First-principles data

[harmonic transition-state theory on rev-vdW-DF2] the reaction HCOOH* → HCOO* + H* on Rh(111) precovered with 1.9 (MeCp) per nm², 1.57 nm² cell (remark: this method missed its lab check on clean surfaces' barriers): log10 of the forward rate constant in s⁻¹ (200 °C) = 12.7, log10 of the forward rate constant in s⁻¹ (300 °C) = 12.8, log10 of the forward rate constant in s⁻¹ (400 °C) = 12.8, log10 of the backward rate constant in s⁻¹ (300 °C, per site at unit coverages) = 5.5